At the HSE12s+SOC level, BaSrBeAs2 (Cmc21) shows a theoretical Eg^dir of 0.876 eV.
At the DFT (LDA) level, indium(III) arsenate (I41/a) (in the BiAsO4 lattice) shows a theoretical Eg^dir of 0.484 eV.